triply Si-backbonded Si dangling-bond defect with additional H close to where Si2N2O meets the (001) face of silicon, at a depth of 1.0 Å in the Si from interface 2; HSE06 (remark: one site in one model); net spin magnetic moment in charge state 0: 0.00 μ_B
oxygen vacancy near the a-HfO2/a-InGaZnO4 interface, a-InGaZnO4 side, 5.1 Å from interface 1, local coordination 2 Ga + 1 In + 1 Zn; HSE06 (remark: one site in one model; the defect moves or rebonds away from this site); net spin magnetic moment in charge state +2: 0.00 μ_B; minimum Ga–Ga distance across the vacancy (q = +2): 3.00 Å
interstitial hydrogen near the interface between amorphous Al2O3 and the underlying amorphous InGa3Zn2O8, depth of 1.4 Å in amorphous InGa3Zn2O8 from interface 2, 1 O neighbor(s) in charge state +1, 2 Ga neighbor(s) in charge state -1; HSE06 (remark: one site in one model); net spin magnetic moment in charge state 0: 1 μ_B; IAO charge of the H atom, charge state 0: 0.06 e; largest local magnetic moment by Hirshfeld analysis, on H, charge state 0: 0.59 μ_B
V_O with H and F added, near the amorphous HfO2/amorphous InGa3Zn2O8 interface, distance from interface 1 into the amorphous InGa3Zn2O8: 0.7 Å; HSE06 (remark: one site in one model; the passivant doesn't stay bonded at the defect); net spin magnetic moment in charge state +1: 1 μ_B; largest local magnetic moment by Hirshfeld analysis, on Ga, charge state +1: 0.31 μ_B
vacant O site near the interface of the HfO2/SiO2 stack on the (001) face of Si, SiO2 side of interface 1 between the upper Si(001) surface and amorphous SiO2, depth 0.1 Å, site coordinated to 2 Si; HSE06 (remark: one site in one model); net spin magnetic moment in charge state -1: 1 μ_B; minimum Si–Si distance across the vacancy (q = -1): 4.10 Å; largest local magnetic moment by Hirshfeld analysis, on Si, charge state -1: 0.45 μ_B
one NO molecule on free-standing monolayer h-BN with a triangular nine-atom hole (six B and three N) whose 9 rim atoms each carry one H, in its physisorption well on the way in; rev-vdW-DF2 on r2SCAN+rVV10 geometries; net magnetic moment: 1 μ_B
La interstitial in hydrogenated amorphous silicon (a-Si:H, 10 at.% H), total charge +1, sample mean over the set of cells; r2SCAN (remark: a learned potential made the glass; a saddle is unconfirmed); total spin moment at the transition state (TS) of the hop: 0 μ_B; first-neighbor distance of La at the saddle point for migration: 2.59 Å; transition-state strain energy of the glass matrix for migration: 2.91 eV
Ga dangling bond (backed by three N) with Si in place of the Ga near the interface of SiO2 on the polar faces of Al0.25Ga0.75N, in Al0.25Ga0.75N, 0.6 Å from the metal-polar Al0.25Ga0.75N(0001)/SiO2 interface (no. 1); HSE06 (remark: one site in one model; its depth differs with its charge); net spin magnetic moment in charge state +2: 0.00 μ_B; closest-neighbor bond length of the Si atom, to N, charge state +2: 1.716 Å; IAO charge of the Si atom, charge state +2: 1.49 e
complex of one oxygen vacancy and 2 hydrogen atoms near the m-HfO2(001)/a-SiO2 interface, defect depth 0.5 Å from interface 2, host m-HfO2; HSE06 (remark: one site in one model; the passivant doesn't stay bonded at the defect); net spin magnetic moment in charge state +4: 0.00 μ_B
Hf_S point defect in suspended monolayer 2H-WS2; HSE06 (remark: such sites, shapes and spins missed their lab check); net spin polarization N_↑ − N_↓ in the -1 charge state: 1 μ_B; minimum Hf–W distance for defect charge -1: 2.72 Å; Bader partial charge on the Hf atom, cell charge -1: 1.27 e
an O vacancy with added N near the interface of amorphous Al2O3 on bixbyite In2O3(001), 7.3 Å into the bixbyite In2O3 from interface 1; HSE06 (remark: one site in one model); net spin magnetic moment in charge state +2: 1 μ_B; closest-neighbor bond length of the N atom, to O, charge state +2: 1.377 Å; IAO charge of the N atom, charge state +2: -0.36 e; largest local magnetic moment by Hirshfeld analysis, on N, charge state +2: 0.55 μ_B
Sc_W point defect in suspended monolayer 2H-WSe2; HSE06 (remark: the spin is unsure; such sites, shapes and spins missed their lab check); net spin polarization N_↑ − N_↓ in the 0 charge state: 3 μ_B; net spin polarization N_↑ − N_↓ in the -1 charge state: 2 μ_B
interstitial hydrogen near the interface between amorphous Al2O3 and the underlying amorphous InGaZnO4, depth of 1.7 Å in amorphous InGaZnO4 from interface 2, 1 O neighbor(s) in charge state +1, 1 In neighbor(s) in charge state -1; HSE06 (remark: one site in one model); net spin magnetic moment in charge state -1: 0.00 μ_B; closest-neighbor bond length of the H atom, to In, charge state -1: 1.786 Å; IAO charge of the H atom, charge state -1: -0.22 e
interstitial oxygen near the interface between amorphous HfO2 and the underlying amorphous In3GaZn2O8, inside the amorphous HfO2 film, 5.9 Å off interface 1, +2 state bonded to 2 hafnium and 1 oxygen, -2 state bonded to 3 hafnium; HSE06 (remark: one site in one model; the defect moves or rebonds away from this site); net spin magnetic moment in charge state -2: 0.00 μ_B; closest-neighbor bond length of the O atom, to Hf, charge state -2: 2.035 Å; IAO charge of the O atom, charge state -2: -0.79 e
one Si atom on defective freestanding ML h-BN (single V_N), the relaxed defect's two sides differ, and one is called the upper, where it lands from above; rev-vdW-DF2 on r2SCAN+rVV10 geometries; net magnetic moment: 1 μ_B
one H atom on free-standing graphene with a six-atom hole (one ring), in the landing configuration; rev-vdW-DF2 on r2SCAN+rVV10 geometries; net magnetic moment: 1 μ_B; size of the largest atomic moment that opposes the main one (in its PAW sphere): 0.51 μB; size of the largest atomic moment (in its PAW sphere): 0.52 μB
an N dangling bond (backed by two Si) near the interface of SiO2 on Si3N4 (model 2), 5.1 Å into the amorphous Si3N4 from interface 1; HSE06 (remark: one site in one model); net spin magnetic moment in charge state 0: 1 μ_B; closest-neighbor bond length of the N atom, to Si, charge state 0: 1.682 Å; IAO charge of the N atom, charge state 0: -0.84 e; largest local magnetic moment by Hirshfeld analysis, on N, charge state 0: 0.66 μ_B
Cu_Mo point defect in suspended monolayer 2H-MoS2; HSE06 (remark: the spin is unsure; may be a broken-symmetry spin state; such sites, shapes and spins missed their lab check); net spin polarization N_↑ − N_↓ in the -2 charge state: 1 μ_B
near-interface H interstitial in SiO2/Si(110), 0.1 Å into Si from interface 2, 2 Si bonds at q = +1, 1 Si bonds at q = -1; HSE06 (remark: one site in one model; its depth differs with its charge); net spin magnetic moment in charge state +1: 0.00 μ_B; closest-neighbor bond length of the H atom, to Si, charge state +1: 1.583 Å; IAO charge of the H atom, charge state +1: -0.16 e
V_O + H near the interface of a-Al2O3 on a-In3GaZn2O8, distance from interface 2 into the amorphous In3GaZn2O8: 6.7 Å; HSE06 (remark: one site in one model; the passivant doesn't stay bonded at the defect); net spin magnetic moment in charge state +3: 0.00 μ_B; closest-neighbor bond length of the H atom, to O, charge state +3: 0.996 Å; IAO charge of the H atom, charge state +3: 0.38 e
V_O with added H near the a-SiO2/a-InGaZnO4 interface (model 2), distance from interface 1 into the amorphous InGaZnO4: 6.6 Å; HSE06 (remark: one site in one model; the passivant doesn't stay bonded at the defect); net spin magnetic moment in charge state +2: 1 μ_B; closest-neighbor bond length of the H atom, to O, charge state +2: 1.02 Å; IAO charge of the H atom, charge state +2: 0.37 e; largest local magnetic moment by Hirshfeld analysis, on Ga, charge state +2: 0.33 μ_B
interstitial C near the interface of SiO2 on 4H-SiC(1-100), 1.1 Å into the amorphous SiO2 from interface 1, bonded to 1 C + 1 O at charge +2, bonded to 1 O + 2 Si at charge -2; HSE06 (remark: one site in one model); net spin magnetic moment in charge state 0: 0.00 μ_B; closest-neighbor bond length of the C atom, to O, charge state 0: 1.261 Å; IAO charge of the C atom, charge state 0: 0.32 e
O dangling bond (backed by two Al) with F in place of the O near the interface of amorphous Al2O3 on monolayer MoS2, distance from interface 2 into the amorphous Al2O3: 2.0 Å; HSE06+D3(BJ) (remark: one site in one model); net spin magnetic moment in charge state 0: 0.00 μ_B; closest-neighbor bond length of the F atom, to Al, charge state 0: 1.768 Å; IAO charge of the F atom, charge state 0: -0.52 e
Si dangling bond with two Si and one O back bonds near the interface of Si(001) with a ZrO2/SiO2 stack, interface 4 (lower Si(001) face in contact with SiO2), 0.5 Å into the Si; HSE06 (remark: one site in one model); net spin magnetic moment in charge state -1: 0.00 μ_B; closest-neighbor bond length of the Si atom, to O, charge state -1: 1.697 Å; IAO charge of the Si atom, charge state -1: 0.20 e